DFT results

- NaAs [P2₁2₁2₁]: AMSET without the carriers' screening of phonons (r2SCAN's bands fitted to HSE06's, with spin-orbit coupling) μp at 600 K from AMSET 6 cm2/V·s, (S²σ)_max for hole doping (AMSET, T = 600 K) 3.4 μW/(cm K²), thermoelectric power from AMSET for 10¹⁹ holes/cm³ at 600 K 399 uV/K, peak p-type ZT at 600 K with an assumed lattice thermal conductivity 0.19, AMSET hole mobility along the second-best axis at 600 K 6 cm2/V·s, inverse hole lifetime due to polar phonons in the impurity-free crystal at 600 K 285.9 per ps
- Sn₂Ca₆NF [Fm3̄m], temperature: 600, bands: hse06, carriers: holes, doping: 19: AMSET without the carriers' screening of phonons (r2SCAN's bands fitted to HSE06's, with spin-orbit coupling) μp at 600 K from AMSET 126 cm2/V·s, AMSET hole mobility along the second-best axis at 600 K 126 cm2/V·s, Fröhlich scattering fraction for holes in the impurity-free crystal at 600 K 98 %, inverse hole lifetime due to polar phonons in the impurity-free crystal at 600 K 69.9 per ps, μh (p = 10¹⁹ cm⁻³, 600 K, AMSET) 106 cm2/V·s, electrical conductivity σ computed with AMSET for 10¹⁹ cm⁻³ hole doping at 600 K 170 S/cm